{"formula": "vitreous TiSi2O6", "case": "one HCl molecule, lowest-energy interstitial site of one cell, centre 2.46 Å from the nearest pristine host atom, shortest contact with the host H···O 1.63 Å, static configuration", "xc": "r2SCAN+rVV10", "remark": "a learned potential made the glass; for the intact gas, which may also react with the glass", "sum of the net Bader charges of the molecule's atoms [e]": -0.01, "bond distance within the molecule [angstrom]": 1.329, "max. atomic displ. (host atoms) [angstrom]": 0.34, "glass-network distortion energy ΔE_dist [eV]": 0.42}